## TiCo2CuAlGa [Pmm2], 1 + 1 superlattice
DFT-r2SCAN results
mean Ga–neighbor distance (14 nearest neighbors): 2.693 Å